Simulation summary

r2SCAN+D3(BJ) predicts that H5As2PO10 (P-1) has an energy of mixing from H5As3O10 and H5P3O10 in the P-1 structure of 51.97 meV/atom.